{"compound": "clean monoclinic HfO2(-111) slab", "system": "Hf atom (in C9H17HfN2; bonded to 2 N and 5 C, and to 3 O of the surface) of the adsorbed product of the step HfCp(NMe2)3 → Hf(C5H5)(NMe2)2* + NMe2*, coverage = 0.76/nm2", "method": "PBEsol ΔSCF on r²SCAN+rVV10 geometries", "remark": "its lab check passed, but had no case like this; the product may have lower forms; less sure for a transition metal in a compound", "Hf 4f7/2 binding energy shift relative to the substrate peak [eV]": 0.12}